First-principles data

* Cr2AlB2 (space group Cmmm), (100) surface, 4.4 Å film: r2SCAN+rVV10 (remark: doubtful: it includes the strain energy of another functional's geometry) surface energy 3.5 J/m^2
* BaZnGa(11-20) slab (space group P63/mmc), thickness t = 6.5 Å: rev-vdW-DF2 (remark: doubtful: it includes the strain energy of another functional's geometry) surface energy 0.7 J/m^2
* V8N(1 0 0) slab (space group P42/mnm), thickness t = 12.9 Å: r2SCAN+rVV10 surface energy 3.2 J/m^2
* HgSnBi2(11-20) slab (space group R-3m), thickness t = 6.6 Å: r2SCAN+rVV10 (remark: doubtful: it includes the strain energy of another functional's geometry) surface energy 0.5 J/m^2
* KNOF2(1 0 0) slab (space group Pnma), thickness t = 13.8 Å: PBEsol surface energy 0.2 J/m^2
* Ti2In2N(10-11) slab (space group R-3m), thickness t = 10.8 Å: LDA (remark: doubtful: it includes the strain energy of another functional's geometry) surface energy 2.0 J/m^2
* ordered In0.2Ga0.8As0.4Sb0.6(1 0 0) slab (space group I-4m2), thickness t = 6.4 Å: HISS (remark: doubtful: it includes the strain energy of another functional's geometry) surface energy 0.6 J/m^2
* PtPd5 (space group C2/m), (010) surface, 16.5 Å film: r2SCAN surface energy 1.8 J/m^2
* Nb4VRu(1 1 0) slab (space group P4/mmm), thickness t = 11.2 Å: r2SCAN surface energy 2.5 J/m^2
* Hf2Ni4ZnIn (space group P-3m1), (10-10) surface, 10.8 Å film: r2SCAN surface energy 2.3 J/m^2
* Fe5Pt2PdNi2(1 1 0) slab (space group Pmmm), thickness t = 8.5 Å: HSE06 (remark: doubtful: it includes the strain energy of another functional's geometry) surface energy 1.7 J/m^2
* MgTiN2(10-10) slab (space group R-3m), thickness t = 5.2 Å: PBEsol surface energy 2.9 J/m^2
* nickel bismuthide(1 0 0) slab (space group Cmcm), thickness t = 3.7 Å: LDA (remark: doubtful: it includes the strain energy of another functional's geometry) surface energy 0.7 J/m^2
* BaCu2Si(1 0 0) slab (space group Pmmn), thickness t = 12.5 Å: vdW-DF-cx (remark: doubtful: it includes the strain energy of another functional's geometry) surface energy 1.1 J/m^2
* Zr5Te4 (space group I4/m), (101) surface, 3.6 Å film: HSE06 (remark: doubtful: it includes the strain energy of another functional's geometry) surface energy 1.1 J/m^2
* Ta3WMn2(1 1 0) slab (space group P4/mmm), thickness t = 8.7 Å: r2SCAN+rVV10 surface energy 3.4 J/m^2
* BaPd2Au4(1 0 1) slab (space group I4/mmm), thickness t = 12.9 Å: PBEsol surface energy 1.2 J/m^2
* VPd2NiGe2(1 0 0) slab (space group P21/m), thickness t = 18.6 Å: r2SCAN+rVV10 (remark: doubtful: it includes the strain energy of another functional's geometry) surface energy 1.3 J/m^2
* Ta2Sn(0 0 1) slab (space group I4/mmm), thickness t = 9.0 Å: HSE06 (remark: doubtful: it includes the strain energy of another functional's geometry) surface energy 3.7 J/m^2
* SrH4N2(1 1 0) slab (space group I41/amd), thickness t = 5.8 Å: r2SCAN surface energy 0.4 J/m^2
* α-VIr(1 0 0) slab, thickness t = 11.5 Å: PBEsol surface energy 3.5 J/m^2
* Ta6W5Al (space group Immm), (001) surface, 6.8 Å film: r2SCAN surface energy 3.2 J/m^2
* La2YIn3Te6(0 1 0) slab (space group C2/m), thickness t = 13.3 Å: BEEF-vdW (remark: doubtful: it includes the strain energy of another functional's geometry) surface energy 0.5 J/m^2
* ZrNi2Si(10-10) slab (space group P63/mmc), thickness t = 6.8 Å: PBEsol surface energy 2.8 J/m^2
* ScRh3 (space group Pm-3m), (111) surface, 6.7 Å film: rVV10 (remark: doubtful: it includes the strain energy of another functional's geometry) surface energy 2.1 J/m^2
* Y5Sc4Rh4(1 0 1) slab (space group I4/m), thickness t = 3.9 Å: r2SCAN surface energy 1.1 J/m^2
* La2O3 (space group R-3c), (0001) surface, 10.3 Å film: PBEsol+D3(BJ) (remark: doubtful: it includes the strain energy of another functional's geometry) surface energy 1.5 J/m^2
* InGa3Al2N6 (space group C2), (100) surface, 14.4 Å film: PBEsol surface energy 2.1 J/m^2
* Mg2InBi(1 0 0) slab (space group Pmmn), thickness t = 13.3 Å: vdW-DF3-opt1 (remark: doubtful: it includes the strain energy of another functional's geometry) surface energy 0.4 J/m^2
* BaAl2Sn2(1 0 0) slab (space group P4/nmm), thickness t = 10.1 Å: r2SCAN+SOC surface energy 0.5 J/m^2
* Pu2Ni2Sn (space group P4/mbm), (100) surface, 10.6 Å film: HSE06 (remark: not the ground state; doubtful: it includes the strain energy of another functional's geometry) surface energy 1.1 J/m^2
* Ta8Sn (space group I4/mmm), (110) surface, 20.8 Å film: PBEsol surface energy 3.1 J/m^2